Simulation summary

We ran DFT-r2SCAN on substitutional Er in c-Si (q = -1, Er displaced from the lattice site after relaxation) (remark: rough, as an atom is too loosely held to be harmonic) and found that its on-site force constant of Er (softest direction) is 5.2 eV/Å², its on-site force constant of Er (intermediate direction) is 5.2 eV/Å² and its on-site force constant of Er (stiffest direction) is 11.2 eV/Å².